| formula | symmetry | system | theory | remark | result |
|---|---|---|---|---|---|
| Sr6PdZn | P-31c | - | DFT (LDA) | - | D(E) averaged from about 0.4 eV below to about 0.4 eV above E_F 0.926 states/eV per atom |
| Sr2Mg2SiGe | P4mm | neutral Mg vacancy, 24-atom cell | DFT-HSE06 | - | D(E) averaged from about 0.4 eV below to about 0.4 eV above E_F 0.276 states/eV per atom |
| Sc4Ru7Ge6 | Im-3m | - | r2SCAN+rVV10 | - | D(E) averaged from about 0.4 eV below to about 0.4 eV above E_F 0.697 states/eV per atom |
| Hf2Ta2Se7Te | Pm | substitutional Bi on the Se site (site 5 of 7), 1 in 14 | rev-vdW-DF2 | - | D(E) averaged from about 0.4 eV below to about 0.4 eV above E_F 0.448 states/eV per atom |
| Ge10SiC | Cm | neutral Ge vacancy (site 2 of 10), 36-atom cell | r2SCAN+SOC | doubtful: the average over energy may be far from the value at the Fermi level itself, and can even change the other way | D(E) averaged from about 0.4 eV below to about 0.4 eV above E_F 0.150 states/eV per atom |
| ZrCu2Ga | Fm-3m | substitutional Hg on the Ga site, 1 in 8 | DFT-HSE06 | - | D(E) averaged from about 0.4 eV below to about 0.4 eV above E_F 0.232 states/eV per atom |
| ScMo2Al2In2 | Imm2 | - | HISS | - | D(E) averaged from about 0.4 eV below to about 0.4 eV above E_F 0.356 states/eV per atom; Voigt–Reuss–Hill shear modulus 81.29 GPa; polycrystalline Young's modulus (Hill) 204.8 GPa; Γ-point frequency of the computational cell's topmost phonon branch 350.9 1/cm; ScMo2Al4–ScMo2In4 mixing energy (I4/mmm endmembers as reference) 43.51 meV/atom; polycrystalline Poisson's ratio ν (Hill average) 0.259 |
| MnFePt2Ni4 | C2/m | - | DFT-r2SCAN | - | D(E) averaged from about 0.4 eV below to about 0.4 eV above E_F 0.859 states/eV per atom; degree of spin polarisation around E_F -56.60 %; maximum local spin moment 3.709 μ_B |
| YSc2Pd4Zn | R-3m | Lu substituting for Y, 1 in 4 | DFT-PBEsol | - | D(E) averaged from about 0.4 eV below to about 0.4 eV above E_F 0.615 states/eV per atom |
| Ti3ZnN | P6_3/mmc | neutral Ti vacancy, 30-atom cell | r2SCAN+D3(BJ)-ATM | - | D(E) averaged from about 0.4 eV below to about 0.4 eV above E_F 0.567 states/eV per atom |
| VFe6Ga | P4/mmm | substitutional Zn on the Ga site, 1 in 4 | DFT-PBEsol | doubtful | D(E) averaged from about 0.4 eV below to about 0.4 eV above E_F 0.867 states/eV per atom; degree of spin polarisation around E_F -13.25 %; net spin magnetization integrated over the cell 41.87 μ_B; maximum local spin moment 2.395 μ_B |
| Ni3Sn-type Ni3In | - | substitutional Au on the Ni site, 1 in 18 | HISS | doubtful: the cells may differ in a second way, such as a distortion that only some of them made, so their differences needn't come from the stated change | D(E) averaged from about 0.4 eV below to about 0.4 eV above E_F 0.240 states/eV per atom; degree of spin polarisation around E_F -7.34 %; net spin magnetization integrated over the cell 15.2 μ_B; maximum local spin moment 0.981 μ_B |
| MnCu2Ga | P4/mmm | - | DFT-PBEsol | - | D(E) averaged from about 0.4 eV below to about 0.4 eV above E_F 0.436 states/eV per atom; maximum local spin moment 2.856 μ_B |
| RuRh2 | P-3m1 | neutral N interstitial defect, 27-atom cell | DFT-HSE06 | - | D(E) averaged from about 0.4 eV below to about 0.4 eV above E_F 0.773 states/eV per atom |
| Nb6MoSn | Pm-3 | substitutional Pb on the Sn site, 1 in 4 | v2-sregTM | - | D(E) averaged from about 0.4 eV below to about 0.4 eV above E_F 0.744 states/eV per atom |
| V3Te2 | I4/mmm | substitutional P on the Te site, 1 in 10 | vdW-DF-cx | - | D(E) averaged from about 0.4 eV below to about 0.4 eV above E_F 0.765 states/eV per atom |